Calculated properties

crystal	case	method	remark	Rh-H distance in the transition state (breaking bond) [Å]	magnitude of the transition state's imaginary frequency (rigid slab) [cm-1]	net Bader charge on the adsorbate in the transition state [e]	zero-point correction to the forward barrier [eV]
bond-breaking step RhH(CO)$_{4}$* → Rh(CO)$_{4}$* + H* on oxygen-precovered rhodium (111), 7.9 O nm⁻²	A = 1.01 nm²	rev-vdW-DF2	the layer rearranges into a higher form than its reference, and a lower one may exist; the search may have missed a lower arrangement of the layer; the saddle is mainly another motion than the bond's breaking	2.00	210	-0.21	-0.10